{"formula": "BaPb2F6", "sg": "Immm, orthorhombic", "case": "at 10 GPa", "xc": "HSE", "calculated band gap [eV]": 5.6}
{"formula": "orthorhombic yttrium orthoaluminate", "case": "uniaxial [100] strain of +2.4%", "xc": "DD-r2SCANH", "calculated band gap [eV]": 8.6}
{"formula": "Mg2STe", "sg": "I-42d", "xc": "GW (G₀W₀@r2SCAN)", "calculated band gap [eV]": 4.1}
{"formula": "Pb2CdS3", "sg": "Immm, orthorhombic", "case": "ε_biax = +1.5% in the (001) plane", "xc": "r²SCAN", "calculated band gap [eV]": 0.9}
{"formula": "TaWMo2S8", "sg": "P3m1, trigonal", "case": "ε_biax = +1.5% in the (0001) plane", "xc": "r2SCAN+D3(BJ)", "calculated band gap [eV]": 0.0}
{"formula": "strontium peroxide (SrO2)", "sg": "P42/mnm, tetragonal", "xc": "HSE", "calculated band gap [eV]": 5.2}
{"formula": "tetragonal SiS2", "sg": "I-42d", "case": "+1.6% biaxial strain in the (001) plane, other dimensions held", "xc": "PBE0-1/3", "calculated band gap [eV]": 5.7}
{"formula": "Ta2WTi", "sg": "Fm-3m, cubic", "case": "in the Ta2WRu lattice", "xc": "LDA+SOC", "calculated band gap [eV]": 0.0}